According to SevenNet-l3i5 (machine-learned potential), Hf2MoCN2 (Imm2) has a shear modulus (Hill average) of 91.28 GPa, a Young's modulus (Hill average) of 244.6 GPa, a Poisson's ratio (Hill average) of 0.340, a longitudinal speed of sound in a polycrystal of 5.660 km/s, a transverse speed of sound in a polycrystal of 2.788 km/s and an elastic Debye temperature of 411.5 K.
According to DFT-LDA, BiYO3 (R-3) has a lowest optical phonon at the zone centre (negative if imaginary) of 108.4 cm⁻¹.
At the r2SCAN meta-GGA level, Sc8Zr2ZnHg (I4/mmm) (-2% uniaxial strain along [110]) shows a mean transverse strain of 0.567 %.
According to r2SCAN meta-GGA, HfRu2B2 (I4/mmm) (remark: without LO-TO splitting) has a highest zone-center phonon frequency of 501 cm-1.
According to r2SCAN+rVV10, CrGa2Se4 (P-3m1) has a net magnetic moment of 0.6 μB/atom.
At the HSE06 hybrid DFT level, PbBi2SnO6 (R3) shows a formation energy of -1.2 eV/atom.
According to DFT (PBEsol), Ti6InGaN2 (Fm-3m) has a bulk modulus of 173 GPa.
According to revTPSS, GaAl2N2As (I-4m2) has a computed band gap of 0.0 eV.
According to HSE06 hybrid DFT, KLi2As (R3m) has a mean electron effective mass of 0.22 m_e.
At the r2SCAN meta-GGA level, AgAlSiTe4 (I-4) shows a lattice constant a of 6.160 Å, a lattice constant c of 11.47 Å, a density of 5.136 g/cm³ and a mean distance to the nearest neighbour of 2.591 Å.
According to r2SCAN+D3(BJ), BeAg2TiS4 (I-42m) has a volume of 20 Å³/atom.
At the HSEsol level, Zr2VB4 (Immm) (at the lattice parameters of Ta2VB4) shows a computed band gap of 0.0 eV.
According to DFT (PBEsol), CsPO3 (Immm) has a highest zone-centre vibration of the computed cell of 1247 cm⁻¹.
At the HSE12 level, LaAlIn2O6 (R-3) shows a computed band gap of 4.6 eV.
According to MGGAC, TiMn2Ga (Fm-3m) (remark: doubtful) has a computed band gap of 0.0 eV.
At the HSE12s level, hcp lead (initial structure: C2/m) shows a computed band gap of 0.0 eV. Experiment gives Pb (Fm-3m) a band gap of 0 eV (a metal, no gap).
According to SOGGA, ordered Rh5Zn0.5Cd0.5 (I4/mmm) has a formation energy of 0.0 eV/atom.
At the DFT (PBEsol) level, SrLa2Se4 (Fd-3m) shows a Poisson's ratio (Hill average) of 0.419.
At the MACE-MPA-0 (machine-learned potential) level, YCoBN (P4/nmm) shows a formation energy of -1.1 eV/atom.
According to HSE06 hybrid DFT, Ga2Sb (P63/mmc) (remark: without LO-TO splitting) has a highest zone-center phonon frequency of 129 cm-1.
According to r2SCAN meta-GGA, ruthenium monophosphide (RuP) (Pnma) has a density of states within about 0.2 eV of the Fermi level of 0.521 states/eV per atom.
According to PET-OMAD-S (machine-learned potential), Al4P3Sb (Amm2) (-1.2% uniaxial strain along [100]) has a volume of 22 Å³/atom.
According to SG4, Ba4Au4BiSb3 (P-43m) has a formation energy of -0.7 eV/atom.
According to vdW-DF-cx+U, CuNb2S5O (P1) has a density of states within about 0.4 eV of the Fermi level of 0.307 states/eV per atom.